Simulation summary

HSEsol predicts that tetragonal HfPt2Ag (space group I4/mmm, #139) has a DOS near E_F (about ±0.2 eV) of 0.266 states/eV per atom and an average band velocity magnitude at E_F of 7.612 10⁵ m/s.

GGA-PBEsol gives rhombohedral YSbO3 (space group R3m, #160) a C13 of 42.75 GPa, a C33 of 66.46 GPa, a C44 of 19.20 GPa, a ν (Hill average) of 0.345, a longitudinal acoustic velocity (polycrystalline average) of 4.554 km s⁻¹ and an isotropic aggregate V_S of 2.216 km s⁻¹.

HSE gives A15 V3Pd (space group Pm-3n, #223) a calculated VBM–CBM gap of 0.00 eV. Measurements on it find a band gap of 0 eV (A15, a metal, no gap).

r²SCAN gives orthorhombic ReRh2 (space group Cmcm, #63) a DOS near E_F (about ±0.2 eV) of 0.602 states/eV per atom.

SevenNet-l3i5 (machine-learned potential) gives orthorhombic ordered Al0.75In0.25O (space group Amm2, #38) a ΔH_f of -2.05 eV/atom.

DFT-LDA gives tetragonal PtS (-2.4% (110) biaxial strain, out-of-plane dimension fixed) a calculated VBM–CBM gap of 0.66 eV. In the lab, unstrained PtS (P42/mmc) shows an optical gap of 0.8 eV (298 K).

BLYP predicts that tetragonal SrRh2Ge2 (space group I4/mmm, #139) has a volume of 20.9 Å³ per atom.

HSE predicts that tetragonal ordered ZnSe0.8Te0.2 (space group I-4m2, #119) has a calculated minimum direct band gap of 2.002 eV.